hexagonal Co₃Si (P6₃/mmc), (0001) slab, t_film = 3.9 Å
functional: GGA-PBE
remark: doubtful: it includes the strain energy of another functional's geometry
surface energy: 2.31 J/m2

tetragonal RuNiSi₄ (P4/mmm)
functional: MACE-MPA-0 (machine-learned potential)
remark: doubtful: it relaxed to a cell whose proportions differ from the given one's by over 8%; without LO-TO splitting
top optical phonon: 394 cm-1